Simulation summary

compound	system	method	remark	result
single B_Si defect in the first atomic layer of Ni/Si-terminated NiSi(111)	axes b < a < c	rev-vdW-DF2	-	vertical position of B above the clean surface's outermost atoms -0.68 Å; deviation of the boron atom from the regular lattice position 0.72 Å; distance from the boron atom to its nearest nickel neighbor 2.00 Å; distance from the boron atom to its nearest silicon neighbor 2.20 Å; Bader net atomic charge Q(B) -0.18 e; maximum displacement of the host atoms 0.17 Å
B_Rh defect 5.2 Å below the Rh(110) surface	B relaxes off the site	rev-vdW-DF2	-	vertical position of B above the clean surface's outermost atoms -4.52 Å; deviation of the boron atom from the regular lattice position 1.03 Å; distance from the boron atom to its nearest rhodium neighbor 2.08 Å; Bader net atomic charge Q(B) 0.29 e; maximum displacement of the host atoms 0.07 Å
B-doped stepped Ru(10$\bar{1}$5) (one dopant atom on the Ru site 2.3 Å below the surface)	-	rev-vdW-DF2	-	vertical position of B above the clean surface's outermost atoms -2.11 Å; deviation of the boron atom from the regular lattice position 0.70 Å; distance from the boron atom to its nearest ruthenium neighbor 2.22 Å; Bader net atomic charge Q(B) 0.01 e; maximum displacement of the host atoms 0.27 Å
CuAl$_2$(001) (θ phase, Al termination) with B on one top-plane Al site	B relaxes off the site	rev-vdW-DF2	-	vertical position of B above the clean surface's outermost atoms -0.83 Å; deviation of the boron atom from the regular lattice position 0.88 Å; distance from the boron atom to its nearest aluminum neighbor 2.16 Å; distance from the boron atom to its nearest copper neighbor 2.26 Å; Bader net atomic charge Q(B) -1.88 e; maximum displacement of the host atoms 0.30 Å
transition state for diffusion of B into the stepped Mo(321) surface	1.8 B atoms/nm², between its most stable site on the surface and that up to 2.15 Å deep	rev-vdW-DF2	-	vertical position of B above the clean surface's outermost atoms -1.25 Å; distance from the boron atom to its nearest molybdenum neighbor 2.05 Å; Bader net atomic charge Q(B) -0.73 e
substitutional B on one Si site 1.5 Å below the Si-terminated CoSi$_2$(111) surface	-	rev-vdW-DF2	-	vertical position of B above the clean surface's outermost atoms -0.67 Å; deviation of the boron atom from the regular lattice position 0.79 Å; distance from the boron atom to its nearest cobalt neighbor 2.12 Å; distance from the boron atom to its nearest silicon neighbor 2.23 Å; Bader net atomic charge Q(B) -0.40 e; maximum displacement of the host atoms 0.20 Å
B substituting for one Cu atom at a depth of 2.5 Å in Cu(110)	-	rev-vdW-DF2	-	vertical position of B above the clean surface's outermost atoms -2.94 Å; deviation of the boron atom from the regular lattice position 0.49 Å; distance from the boron atom to its nearest copper neighbor 2.10 Å; Bader net atomic charge Q(B) -0.20 e; maximum displacement of the host atoms 0.86 Å
one boron atom incorporated on the tantalum sublattice of TaSi$_2$ at 4.2 Å below the silicon-terminated (10$\bar{1}$2) face	B relaxes off the site	rev-vdW-DF2	metastable, as the impurity lies lower away from the site	vertical position of B above the clean surface's outermost atoms -3.73 Å; deviation of the boron atom from the regular lattice position 1.27 Å; distance from the boron atom to its nearest silicon neighbor 2.00 Å; distance from the boron atom to its nearest tantalum neighbor 2.39 Å; Bader net atomic charge Q(B) -0.95 e; maximum displacement of the host atoms 0.42 Å
B_Ti defect 2.2 Å below the Ti(0001) surface	-	rev-vdW-DF2	magnetic, but relaxed without spin	vertical position of B above the clean surface's outermost atoms -2.57 Å; deviation of the boron atom from the regular lattice position 0.51 Å; distance from the boron atom to its nearest titanium neighbor 2.36 Å; Bader net atomic charge Q(B) -1.75 e; maximum displacement of the host atoms 0.95 Å
B_Co defect 2.1 Å beneath the Al/Co-terminated (110) surface of CoAl	B relaxes off the site	rev-vdW-DF2	-	vertical position of B above the clean surface's outermost atoms -1.11 Å; deviation of the boron atom from the regular lattice position 1.34 Å; distance from the boron atom to its nearest cobalt neighbor 2.06 Å; distance from the boron atom to its nearest aluminum neighbor 2.18 Å; Bader net atomic charge Q(B) -0.81 e; maximum displacement of the host atoms 0.94 Å
B in place of one Si atom 2.7 Å below the Si-terminated hexagonal MoSi2(10-11) surface	-	rev-vdW-DF2	-	vertical position of B above the clean surface's outermost atoms -2.71 Å; deviation of the boron atom from the regular lattice position 0.03 Å; distance from the boron atom to its nearest silicon neighbor 2.36 Å; distance from the boron atom to its nearest molybdenum neighbor 2.46 Å; Bader net atomic charge Q(B) -0.56 e; maximum displacement of the host atoms 0.23 Å
one B atom filling a single Al vacancy 2.1 Å beneath the Al/Ru-terminated (110) facet of RuAl	-	rev-vdW-DF2	-	vertical position of B above the clean surface's outermost atoms -2.33 Å; deviation of the boron atom from the regular lattice position 0.21 Å; distance from the boron atom to its nearest ruthenium neighbor 2.30 Å; Bader net atomic charge Q(B) -0.08 e; maximum displacement of the host atoms 0.39 Å
substitutional B on one Al site 5.4 Å below the Al-terminated Al$_3$Ti(110) surface	-	rev-vdW-DF2	-	vertical position of B above the clean surface's outermost atoms -5.47 Å; deviation of the boron atom from the regular lattice position 0.16 Å; distance from the boron atom to its nearest aluminum neighbor 2.53 Å; distance from the boron atom to its nearest titanium neighbor 2.67 Å; Bader net atomic charge Q(B) -1.47 e; maximum displacement of the host atoms 0.28 Å
the transition state for diffusion of B into the Ta(110) surface	1.6 B atoms/nm², between its most stable site up to 2.15 Å deep and that 2.15 to 4.3 Å deep	rev-vdW-DF2	-	vertical position of B above the clean surface's outermost atoms -1.69 Å; distance from the boron atom to its nearest tantalum neighbor 2.12 Å; Bader net atomic charge Q(B) -1.29 e
atomic B on the Si-terminated C54-TiSi2(111) surface	axes a < b < c, 1.5 B atoms/nm², most stable site	rev-vdW-DF2	the clean surface is partly reconstructed	vertical position of B above the clean surface's outermost atoms 0.20 Å; distance from the boron atom to its nearest silicon neighbor 1.95 Å; distance from the boron atom to its nearest titanium neighbor 2.25 Å; Bader net atomic charge Q(B) -1.85 e
B_Nb defect 2.2 Å below the Nb(110) surface	-	rev-vdW-DF2	-	vertical position of B above the clean surface's outermost atoms -2.73 Å; deviation of the boron atom from the regular lattice position 0.70 Å; distance from the boron atom to its nearest niobium neighbor 2.27 Å; Bader net atomic charge Q(B) -1.18 e; maximum displacement of the host atoms 1.19 Å